Calculated properties

A sulfur-on-oxygen substitution in sapphire (Al₂O₃) (charge +1, spin 1/2, about C2 symmetry, nucleus: Al with 5 O at 1.77 to 2.06 Å and 1 S at 2.13 Å, 2.13 Å from the atom with the most spin, mean of 2 alike) was studied in HSE06 (remark: this charge is never the stable one), where its quadrupole coupling eQVzz/h of ²⁷Al equals -10.0 MHz, its field-gradient asymmetry η equals 0.55, its net spin on the atom (in its Voronoi cell) equals -0.003 electrons, its net s spin on the atom (in its PAW sphere) equals -0.002 electrons, its net p spin on the atom (in its PAW sphere) equals -0.003 electrons and its net d spin on the atom (in its PAW sphere) equals -0.001 electrons. A vanadium-on-aluminum substitution in AlN (charge +1, spin 1/2, about Cs symmetry, nucleus: Al with 4 N at 1.88 to 1.92 Å, 3.12 Å from the atom with the most spin) was studied in DD-PBE0 on HSE06 geometries (remark: sensitive to the k-mesh), where its quadrupole coupling eQVzz/h of ²⁷Al equals 4.04 MHz and its net spin on the atom (in its Voronoi cell) equals 0.001 electrons. Al on Si's site next to Al on Si's site in HfSiO4 (space group I41/amd) (charge -1, spin 1/2, about Cs symmetry, nucleus: Al with 4 O at 1.70 to 1.81 Å, part of the defect, 1.81 Å from the atom with the most spin) was studied in r2SCAN on HSE06 geometries (remark: this charge is never the stable one; the sign means little, as η is near 1), where its quadrupole coupling eQVzz/h of ²⁷Al equals 11.7 MHz. Al on Ge's site next to Ga on Ge's site in rutile GeO2 (space group P42/mnm) (charge -1, spin 1/2, about Cs symmetry, nucleus: Al with 6 O at 1.84 to 1.98 Å, part of the defect, 1.98 Å from the atom with the most spin) was studied in HSE06, where its quadrupole coupling eQVzz/h of ²⁷Al equals -4.29 MHz, its field-gradient asymmetry η equals 0.65, its net spin on the atom (in its Voronoi cell) equals -0.007 electrons, its net s spin on the atom (in its PAW sphere) equals -0.002 electrons, its net p spin on the atom (in its PAW sphere) equals -0.004 electrons and its net d spin on the atom (in its PAW sphere) equals -0.002 electrons. Within r2SCAN on HSE06 geometries, an aluminum–hydrogen defect pair (Al_{Zr}–Hᵢ) in m-ZrO₂ (charge +1, spin 1/2, about C1 symmetry, nucleus: Al with 6 O at 1.88 to 2.17 Å, part of the defect, 2.95 Å from the atom with the most spin) (remark: a lower, rearranged state exists) is found to have a quadrupole coupling eQVzz/h of ²⁷Al of 6.60 MHz and a net spin on the atom (in its Voronoi cell) of -0.003 electrons.